- B/P co-doped amorphous silica (3 B and 2 P per 14 Si, Si28B6P4O75 supercell), reaction B-O + HCl → B-Cl + H-O of one molecule with one B-O bond, for one 1.37 Å B–O bond chosen for a low-energy transition state, attacked B bonded to 3 O, leaving O bonded to 1 B and 1 Si with a bond angle of 127°: r²SCAN+rVV10 (remark: the glass is a bond-switching model; the attacked bond doesn't fully break) transition-state ΔZPE with respect to the free molecule and the bare glass 0.01 eV, zero-point energy correction to the reaction energy (relative to the free gas and the empty glass) 0.13 eV
- amorphous-phase MgSiO3, reaction Si-O + H2O → Si-OH + H-O of one molecule with one Si-O bond, scission of one typical 1.62 Å bond, first shell of attacked Si: 4 O, of departing O: 1 Si + 2 Mg, O-centered angles involving this bond 98° and 130°: r²SCAN+rVV10 (remark: a learned potential made the glass; other bonds change too; rough, as the saddle's unstable mode wasn't resolved; the attacked bond doesn't fully break) transition-state ΔZPE with respect to the free molecule and the bare glass 0.14 eV
- amorphous GeO2, reaction Ge-O + HF → Ge-F + H-O of one molecule with one Ge-O bond, at one 1.73 Å bond picked for a low transition state, with the attacked Ge bonded to 4 O, and the leaving O to 2 Ge at an angle of 130° to the bond: r²SCAN+rVV10 (remark: a learned potential made the glass; other bonds change too; rough, as the saddle's unstable mode wasn't resolved; the attacked bond doesn't fully break) transition-state ΔZPE with respect to the free molecule and the bare glass 0.02 eV
- amorphous Hf2Si2O5N2, reaction Si-O + HF → Si-F + H-O of one molecule with one Si-O bond, at one 1.6 Å bond picked for a low transition state, with the attacked Si bonded to 3 O and 1 N, and the leaving O to 1 Si and 1 Hf at an angle of 137° to the bond: r²SCAN+rVV10 (remark: a learned potential made the glass; other bonds change too; the highest of 2 saddles; the attacked bond doesn't fully break) transition-state ΔZPE with respect to the free molecule and the bare glass 0.08 eV